First-principles data

| crystal | case | functional | average O–Si bond length over 3 bonds to the defect O [Å] |
|---|---|---|---|
| 4H-SiC | substitutional oxygen on the carbon site, 4H polytype, charge +1, Cs symmetry | HSE06 at r2SCAN's lattice | 1.849 |